Simulation summary

compound & symmetry & theory & result \\
\hline
Zn4SSeTe2 & P3m1 & DFT-PBEsol & Debye temperature from elastic wave velocities 252.3 K \\
TiAgNaRb$_{2}$Se$_{4}$ & C222 & hybrid DFT (HSE06) & calculated energy gap 2.4 eV \\